Within DFT (r2SCAN), Ba2CuAuO4 in P4/mmm (-1% biaxial strain in the (100) plane) is found to have a density of states N(E) averaged over approximately EF ± 0.2 eV of 0.473 states/eV per atom, a spin polarization near the Fermi level of -58.49 %, a max. atomic spin moment ms of 0.171 μ_B and an average in-plane stress (tensile positive) of -1.495 GPa.